Calculated properties

Compound & System & Theory & Result \\
\hline
[RuF6]³⁻ anion in water & octahedrally coordinated, doublet spin state & ωB97M-V/SMD//B3LYP-D4 with no outer waters & intrinsic atomic orbital charge on Ru 1.56 e; mean intrinsic atomic orbital charge per F ligand -0.76 e; spin population on Ru 0.92 \\
aqueous species Ru(H$_{2}$PO$_{4}$)$_{2}$(H$_{2}$O)$_{4}$⁺ & octahedral, doublet, ligand bound by 2 phosphoryl O, protonated at phosphoryl O ×4; ligand, in any protonation state: phosphate & ωB97M-V/SMD//B3LYP-D4 with no outer waters & intrinsic atomic orbital charge on Ru 1.40 e; mean intrinsic atomic orbital charge per H2PO4 ligand -0.58 e; mean intrinsic atomic orbital charge per water ligand 0.19 e; intrinsic atomic orbital charge on the most positive H 0.452 e; spin population on Ru 0.91 \\
[Ru(C$_{10}$H$_{12}$N$_{2}$O$_{8}$)(H$_{2}$O)]− in water & octahedral, doublet, ligand bound by 2 amine N and 3 carboxyl O; ligand, in any protonation state: ethylenediaminetetraacetate & ωB97M-V/SMD//B3LYP-D4 with no outer waters & intrinsic atomic orbital charge on Ru 1.23 e; intrinsic atomic orbital charge on the ethylenediaminetetraacetate ligand -2.30 e; intrinsic atomic orbital charge on the water ligand 0.07 e; intrinsic atomic orbital charge on the most positive H 0.421 e; spin population on Ru 0.92 \\
aqueous [Ru(C6H8N3O2)(H2O)3]²⁺ & octahedral, doublet, ligand bound by 1 amine N, 1 carboxyl O and 1 ring N, protonated at ring N; ligand, in any protonation state: L-histidinate & ωB97M-V/SMD//B3LYP-D4 with no outer waters & intrinsic atomic orbital charge on Ru 1.29 e; intrinsic atomic orbital charge on the L-histidinate ligand 0.11 e; mean intrinsic atomic orbital charge per water ligand 0.20 e; intrinsic atomic orbital charge on the most positive H 0.451 e; spin population on Ru 0.92 \\
aqueous species Ru(CH$_{2}$N$_{5}$)(H$_{2}$O)$_{5}$⁺ & octahedral, singlet, ligand bound by 1 ring N; ligand, in any protonation state: 5-aminotetrazolate & ωB97M-V/SMD//B3LYP-D4 with no outer waters & intrinsic atomic orbital charge on Ru 0.88 e; intrinsic atomic orbital charge on the 5-aminotetrazolate ligand -0.65 e; mean intrinsic atomic orbital charge per water ligand 0.15 e; intrinsic atomic orbital charge on the most positive H 0.435 e \\
[RuI(H$_{2}$O)$_{5}$]²⁺ in aqueous solution & octahedral, doublet & ωB97M-V/SMD//B3LYP-D4 with no outer waters & intrinsic atomic orbital charge on Ru 1.25 e; intrinsic atomic orbital charge on the I ligand -0.40 e; mean intrinsic atomic orbital charge per water ligand 0.23 e; intrinsic atomic orbital charge on the most positive H 0.457 e; spin population on Ru 0.93 \\
[Ru(C$_{6}$H$_{4}$O$_{2}$)$_{2}$(H$_{2}$O)$_{2}$]− in water & octahedral, doublet, ligand bound by 4 phenolic O; ligand, in any protonation state: catecholate & ωB97M-V/SMD//B3LYP-D4 with no outer waters & intrinsic atomic orbital charge on Ru 1.25 e; mean intrinsic atomic orbital charge per catecholate ligand -1.28 e; mean intrinsic atomic orbital charge per water ligand 0.16 e; intrinsic atomic orbital charge on the most positive H 0.436 e; spin population on Ru 0.80 \\
aqueous species Ru(C$_{4}$H$_{5}$NO$_{4}$)(H$_{2}$O)$_{3}$⁺ & octahedral, doublet, ligand bound by 1 amine N and 2 carboxyl O; ligand, in any protonation state: iminodiacetate & ωB97M-V/SMD//B3LYP-D4 with no outer waters & intrinsic atomic orbital charge on Ru 1.31 e; intrinsic atomic orbital charge on the iminodiacetate ligand -0.91 e; mean intrinsic atomic orbital charge per water ligand 0.20 e; intrinsic atomic orbital charge on the most positive H 0.450 e; spin population on Ru 0.91 \\
[Ru(NH$_{2}$OH)$_{3}$(H$_{2}$O)$_{3}$]3+ in water & octahedral, doublet, ligand bound by 2 O on N and 1 amine N, protonated at O on N and amine N ×2; ligand, in any protonation state: hydroxylamine & ωB97M-V/SMD//B3LYP-D4 with no outer waters & intrinsic atomic orbital charge on Ru 1.29 e; mean intrinsic atomic orbital charge per NH2OH ligand 0.37 e; mean intrinsic atomic orbital charge per water ligand 0.20 e; intrinsic atomic orbital charge on the most positive H 0.449 e; spin population on Ru 0.87 \\
[Ru(H$_{2}$PO$_{4}$)(H$_{2}$O)$_{5}$]²⁺ in aqueous solution & octahedral, doublet, ligand bound by 1 phosphoryl O, protonated at phosphoryl O ×2; ligand, in any protonation state: phosphate & ωB97M-V/SMD//B3LYP-D4 with no outer waters & intrinsic atomic orbital charge on Ru 1.43 e; intrinsic atomic orbital charge on the H2PO4 ligand -0.52 e; mean intrinsic atomic orbital charge per water ligand 0.22 e; intrinsic atomic orbital charge on the most positive H 0.455 e; spin population on Ru 0.92 \\
aqueous [Ru(C6H5O7)(H2O)3] & octahedral, doublet, ligand bound by 1 alcohol O and 2 carboxyl O, protonated at carboxyl O; ligand, in any protonation state: citrate & ωB97M-V/SMD//B3LYP-D4 with no outer waters & intrinsic atomic orbital charge on Ru 1.30 e; intrinsic atomic orbital charge on the citrate ligand -1.85 e; mean intrinsic atomic orbital charge per water ligand 0.18 e; intrinsic atomic orbital charge on the most positive H 0.444 e; spin population on Ru 0.86 \\
aqueous [Ru(C3H6NO3)(H2O)4]²⁺ & octahedral, doublet, ligand bound by 1 amine N and 1 carboxyl O, protonated at alcohol O; ligand, in any protonation state: L-serinate & ωB97M-V/SMD//B3LYP-D4 with no outer waters & intrinsic atomic orbital charge on Ru 1.35 e; intrinsic atomic orbital charge on the L-serinate ligand -0.16 e; mean intrinsic atomic orbital charge per water ligand 0.20 e; intrinsic atomic orbital charge on the most positive H 0.453 e; spin population on Ru 0.92 \\